First-principles data

Mo4SeS3Te4, neutral Mo vacancy (next to 2 S, 1 Se and 3 Te) in a sheet, 36-atom cell | DFT (LDA) (remark: doubtful) | work function Φ: 5.68 eV
Zr<sub>2</sub>Hf<sub>3</sub>C<sub>5</sub> (Immm, No. 71) | SevenNet-l3i5 (machine-learned potential) | ΔE<sub>f</sub>: -0.94 eV per atom
SnGe<sub>5</sub>Se<sub>2</sub>Te<sub>4</sub> (Cm, No. 8) | r²SCAN+rVV10 (remark: doubtful: it includes the strain energy of another functional's geometry) | ΔE<sub>f</sub>: -0.10 eV per atom
MoP<sub>2</sub> (C2/m, No. 12), (100) slab, thickness t = 3.7 Å | PET-OMAD-S (machine-learned potential) | surface formation energy: 1.62 J m⁻²
Cs<sub>2</sub>GeCS (P-6m2, No. 187), (11-20) slab, thickness t = 3.6 Å | DFT-PBEsol | average nearest-neighbor distance: 2.740 Å | geometric slab thickness excluding atomic radii: 2.844 Å | minimum distance between any two atoms: 1.819 Å
C11b WSi<sub>2</sub>, (100) slab, thickness t = 4.8 Å | DFT-PBE | work function Φ: 4.98 eV; vs experiment: WSi2 (I4/mmm): work function 4.7 eV (approximate mid-value of reported values)
HgCdTe<sub>2</sub> (P3m1, No. 156), (11-20) slab, thickness t = 6.9 Å | DFT (LDA) | valence band maximum below the vacuum level: 5.50 eV
rhombohedral Bi<sub>2</sub>Te<sub>3</sub>, 2D form, layer number N = 1 | PBEsol+D3(BJ) | EA: 4.50 eV; vs experiment: Bi2Te3 (R-3m): electron affinity 5.2 eV